Simulation summary

| compound | case | theory | result |
|---|---|---|---|
| (101) face of low-cristobalite SiO2 carrying 4.9 F atoms per nm² | recoil ejection of F from the surface, kick 25° from the outward normal at a random open azimuth to the F atom, which has 1 F-Si bond to the surface and is outermost, 1.63 nm² cell at 0 K, one trajectory after a recoil of 8.116 eV | r²SCAN molecular dynamics | rise of the F (at 7.41 fs) 0.56 Å; rise of the F (at 15.56 fs) 1.04 Å; rise of the F (at 26.57 fs) 1.51 Å; rise of the F (at 43.82 fs) 2.06 Å; rise of the F (at 61.56 fs) 2.52 Å |
| pristine Si(100) in the p(2×2) buckled-dimer reconstruction after an uptake of 6.8 HF nm⁻² | recoil ejection of F from the surface, single trajectory, topmost F bonded to 1 surface Si atom and given 8.629 eV of kinetic energy along the outward normal, 1.18 nm² supercell, T = 0 K | r²SCAN molecular dynamics | rise of the F (at 75.25 fs) 3.54 Å |